Simulation summary

monoclinic Cr2Fe5Pd3 (#10), +3.38% shear strain between [001] and [010] by r2SCAN meta-GGA (remark: doubtful: the cells may be in different spin or electronic states, so their differences needn't come from the stated change) => net moment 2.08 μB per atom
IrMn (P4/mmm), +1% biaxial strain in the (001) plane by HSE06 hybrid DFT => net moment 0.00 μB per atom